At the HSE06-D3(BJ)//r2SCAN+rVV10 level, the reaction O-[C5H10F3Si]* + HfCl4 → O-HfCl3* + [C5H10F3Si]Cl at a full inhibitor layer of (dimethylamino)dimethyl(3,3,3-trifluoropropyl)silane (bound by SiMe2(C2H4CF3)(NMe2) + H* → SiC5H10F3* + C2H7N; 2.1 per nm²), less one molecule per cell, on amorphous SiO2 surface bearing 4.1 OH groups per nm² (cell footprint 1.45 nm²) (remark: not checked against measurements; one patch of a glass that a learned potential made; the slab has a lower form) shows a transition-state energy referenced to the reactants at infinite separation of 0.27 eV, a barrier height measured from the adsorbed state of 1.27 eV, a reaction energy to the adsorbed products, relative to the separated reactants of -0.94 eV and an energy of the separated products relative to the separated reactants of -0.23 eV.
At the transition-state theory on r2SCAN+rVV10 level, the reaction OH* + Hhfac → hfac* + H2O (Hhfac = hexafluoroacetylacetone (enol)) on amorphous HfO2 surface bearing 6.7 OH groups per nm² (1.19 nm² periodic slab, gas held at 10 Pa) (remark: not checked against measurements; one patch of a glass that a learned potential made; other bonds change too) shows a log₁₀ of the Arrhenius prefactor for desorption of the gaseous reaction product, in s⁻¹, at 250 °C of 17.1 and a 250 °C desorption rate constant of the gaseous product, as log10(k/s⁻¹) of -1.0.
At the transition-state theory on optB88-vdW//r2SCAN+rVV10 level, bis(cyclopentadienyl)dimethylhafnium adsorbed on a full inhibitor layer of aniline (bound by aniline → C6H6N* + ½ H2; 2.7 per nm²), less one molecule per cell, on clean (110) facet of W (cell footprint 1.48 nm²) (remark: not checked against measurements; with estimated vibrations) shows an Arrhenius activation energy for molecular desorption (250 °C) of 1.03 eV, a log10 of the molecular desorption rate constant in s⁻¹ at 150 °C of 5.4, a log10 of the molecular desorption rate constant in s⁻¹ at 250 °C of 7.8 and a log10 of the molecular desorption rate constant in s⁻¹ at 350 °C of 9.4.
At the transition-state theory on optB88-vdW//r2SCAN+rVV10 level, the reaction [C3H5O]* + Ru(tmm)(CO)3 → [C3H5O]Ru(tmm)(CO)2* + CO (Ru(tmm)(CO)3 = tricarbonyl(trimethylenemethane)ruthenium) at a full inhibitor layer of acetone (bound by acetone → C3H5O* + ½ H2; 3.4 per nm²) on bare TiN(100) (1.78 nm² cell, gas at 10 Pa) (remark: not checked against measurements; a higher saddle may lie on the way; from a constrained structure, not a true saddle; its electronic state is in doubt; the constraint may raise the top; the true top may be higher; with estimated vibrations) shows a lg(r_net / s⁻¹) per site, competing pathways excluded, T = 150 °C of -27.7, a lg(r_net / s⁻¹) per site, competing pathways excluded, T = 250 °C of -22.9 and a lg(r_net / s⁻¹) per site, competing pathways excluded, T = 350 °C of -19.6.
At the rev-vdW-DF2//r2SCAN+rVV10 level, the reaction [C3H3N2]* + Ru(tmm)(CO)3 → [C3H3N2]Ru(tmm)(CO)2* + CO (Ru(tmm)(CO)3 = tricarbonyl(trimethylenemethane)ruthenium) at a full inhibitor layer of imidazole (bound by imidazole → C3H3N2* + ½ H2; 6.1 per nm²), less one molecule per cell, on bare Cu(111) (1.48 nm² cell) (remark: not checked against measurements; a higher saddle may lie on the way; a spectator ligand has slipped on or left its metal; an unconfirmed saddle) shows a transition-state energy referenced to the reactants at infinite separation of 1.93 eV and a barrier height measured from the adsorbed state of 2.40 eV.
According to ωB97M-V//r2SCAN+rVV10, the reaction N-H* + HfCp(NMe2)3 → N-Hf(C5H5)(NMe2)2* + HNMe2 (HfCp(NMe2)3 = (cyclopentadienyl)tris(dimethylamido)hafnium) at a full inhibitor layer of octylphosphonic acid (bound by OctPO3H2 + NH2* → PC8H18O3* + NH3; 4.3 per nm²), less one molecule per cell, on amorphous Si3N4 film surface with NH2 and NH site densities of 4.3 and 4.3 nm⁻², respectively (cell footprint 1.16 nm²) (remark: not checked against measurements; from a constrained structure, not a true saddle; its edge-sharing tetrahedra may be unusually reactive; one patch of a glass that a learned potential made; the reference layer relaxed to a lower form; the slab has a lower form) has a transition-state energy referenced to the reactants at infinite separation of 5.26 eV, a barrier height measured from the adsorbed state of 6.11 eV and an E_TS(inhibited) − E_TS(uninhibited), each at its best site of 5.80 eV.
At the RPBE//r2SCAN+rVV10 level, the reaction Hf(MeCp)2Me2 → Hf(MeCp)Me2* + MeCp* (Hf(MeCp)2Me2 = dimethylbis(methylcyclopentadienyl)hafnium) on clean (0001) facet of Co (cell footprint 1.47 nm²) (remark: r2SCAN+rVV10 missed its lab check on barriers; from a constrained structure, not a true saddle) shows a barrier height measured from the adsorbed state of 0.59 eV and a transition-state energy referenced to the reactants at infinite separation of 2.25 eV.
At the transition-state theory on optB88-vdW//r2SCAN+rVV10 level, the reaction Ru(PhEt)(Et-chd) → Ru(PhEt)* + Et-chd (Ru(PhEt)(Et-chd) = (1-ethyl-1,4-cyclohexadiene)(ethylbenzene)ruthenium) on wurtzite CoO(0001) with 5.7 bridging OH per nm² (a model of cobalt's native oxide) (1.40 nm² cell, gas at 10 Pa) (remark: r2SCAN+rVV10 missed its lab check on sticking probabilities; a lower path may exist; this method nearly closes the oxide's gap) shows a log10(k_−1/s⁻¹) for the reverse step at 250 °C of 0.9 and a log10 of the probability of reaction per gas-surface collision at 250 °C of -4.8.
At the r2SCAN+rVV10 level, the reaction Ru(EtCp)* + H2 → RuH* + EtCpH on Si(100)-(2×1), with one H on each dimer atom, carrying the product of Si-H* + Ru(EtCp)(dmpd) → Si-Ru(EtCp)* + Hdmpd (1.18 nm² cell) (remark: not checked against measurements; other bonds change too; the reference surface relaxed to a lower form) shows a reaction energy to the adsorbed products, relative to the separated reactants of -1.08 eV, an energy of the separated products relative to the separated reactants of 1.35 eV and a desorption energy E_des of the gas-phase product of 2.43 eV.
According to transition-state theory on rev-vdW-DF2//r2SCAN+rVV10, the reaction C2H5S* → C2H4 + SH* at a full inhibitor layer of diethyl sulfide (bound by Et2S → C2H5S* + C2H5*; 2.5 per nm²) on clean (0001) facet of Ru (cell footprint 1.57 nm²) (remark: r2SCAN+rVV10 missed its lab check on layers' densities and losses; the reference surface relaxed to a lower form; with estimated vibrations) has a log10[k₊ (s⁻¹)] for the forward reaction at 250 °C of 0.5.
At the transition-state theory on optB88-vdW//r2SCAN+rVV10 level, the reaction Ru(EtCp)* + H2 → RuH* + EtCpH on Ru(EtCp)(NC4H4)-exposed amorphous Ta2O5 (4.7 OH·nm⁻²) carrying O-Ru(EtCp)* from reaction with O-H*, with pyrrole released (1.27 nm² periodic slab, gas held at 10 Pa) (remark: not checked against measurements; one patch of a glass that a learned potential made; the slab has a lower form) shows an Arrhenius desorption energy E_des of the gaseous product, T = 250 °C of 2.07 eV and a 250 °C desorption rate constant of the gaseous product, as log10(k/s⁻¹) of -1.1.
At the optB88-vdW//r2SCAN+rVV10 level, the reaction Mo(cht)(CO)3 → MoC10H8O3* (in which its C bonds to the surface's N; Mo(cht)(CO)3 = tricarbonyl(cycloheptatriene)molybdenum) on bare cubic TaN(100), distorted (1.54 nm² cell) (remark: r2SCAN+rVV10 missed its lab check on barriers; a structure isn't fully relaxed; its electronic state is in doubt; the ideal slab's distortion is peculiar to this cell) shows a transition-state energy referenced to the reactants at infinite separation of -1.66 eV.
According to transition-state theory on rev-vdW-DF2//r2SCAN+rVV10 (no better than guessing on published processes), the initial uptake of dichlorobis(cyclopentadienyl)hafnium with no inhibitor on bare Cu(111) vs. hydroxylated m-ZrO2(-111), σ(μ-OH) = 4.5 nm⁻² (partial pressure of the precursor: 10 Pa) (remark: this method missed its lab check on sticking probabilities; first steps on ideal surfaces, not a film's selectivity; the limits are for a further step that takes 1 s or no time; this approach missed its lab check on selectivity; uptake on Cu(111) may be too high; uptake on ZrO2 may be too high) has an upper bound on log10 of the uptake-rate ratio, Cu(111) to ZrO2, at 250 °C of -1.5 and an upper bound on log10 of the uptake-rate ratio, Cu(111) to ZrO2, at 350 °C of -1.3.
According to r2SCAN+rVV10, the reaction Ru(cymene)(chd·H)* + H2 → RuH(cymene)(chd·H)* + H* (with that H on an atom that held the fragment, and then RuC16H24 leaves to the gas) on amorphous TiO2 with an OH density of 4.1 nm⁻² and an adsorbed O-Ru(cymene)(chd·H)* left by O-H* + Ru(cymene)(chd) (cell footprint 1.46 nm²) (remark: one patch of a glass that a learned potential made) has a final-state (FS) bond length of the new H–O bond of 0.99 angstrom and a final-state (FS) bond length of the new Ru–H bond of 1.60 angstrom.
At the rev-vdW-DF2//r2SCAN+rVV10 level, the reaction [C4H9S]* + ZnEt2 → Et* + [C4H9S]ZnEt (ZnEt2 = diethylzinc) at a full inhibitor layer of butanethiol (bound by BuSH → C4H9S* + ½ H2; 5.9 per nm²) on clean (110) facet of Mo (cell footprint 1.54 nm²) (remark: not checked against measurements) shows an energy of the separated products relative to the separated reactants of 2.72 eV.
At the transition-state theory on rev-vdW-DF2//r2SCAN+rVV10 (no better than guessing on published processes) level, the initial uptake of bis(ethylcyclopentadienyl)ruthenium with no inhibitor on bare Cu(100) versus methylated amorphous SiO2 (a model of SiOCH), with 2.8 Si-CH3 and 1.4 OH per nm² (precursor at 10 Pa) (remark: this method missed its lab check on sticking probabilities; first steps on ideal surfaces, not a film's selectivity; one patch of a glass that a learned potential made; the limits are for a further step that takes 1 s or no time; the slab may have a lower form; this approach missed its lab check on selectivity; uptake on Cu(100) may be too high; uptake on SiOCH may be too high) shows a lower limit of log10 of the uptake-rate ratio Cu(100)/SiOCH at 150 °C of 12.4 and an upper bound on log10 of the uptake-rate ratio, Cu(100) to SiOCH, at 150 °C of 15.3.